At the r²SCAN level, YCuSe2 in P3m1 shows an atomic volume of 23.1 Å³/atom.
According to r²SCAN, Pb3SnSeTe3 in R3m (remark: doubtful: the cell may not be fully relaxed) has a calculated maximum bandgap in the neighbourhood of the Fermi energy of 0.723 eV and a calculated HOMO-LUMO energy gap ΔE_HL of 0.723 eV.
According to PET-OMat-S (machine-learned potential), a neutral vacancy on the tungsten sublattice in WRuNi2 in No. 123 (32-atom supercell, referenced to the pure elements) has a formation enthalpy of 1.49 eV.
According to HSE, zinc on the gallium site (site 1 of 2) in Ga2Al4P3As3 in No. 156 (1 out of 8) has a calculated maximum bandgap in the neighbourhood of the Fermi energy of 1.773 eV and a calculated HOMO-LUMO energy gap ΔE_HL of 0.000 eV.